Calculated properties

Task: estimate the PBEsol on HSE06 geometries result for N on O's site next to a vacancy of La in hexagonal La2O3 (P-3m1) (charge +1, spin 1/2, on the O site with 4 La at a mean 2.39 Å, about C1 symmetry, nucleus: La with 7 O at 2.36 to 2.67 Å, 3.93 Å from the atom with the most spin) (remark: the isotropic part lacks core polarization).
Answer: isotropic ¹³⁹La hyperfine coupling a 8.21 MHz and axial ¹³⁹La hyperfine coupling b (A∥ = a + 2b) 2.06 MHz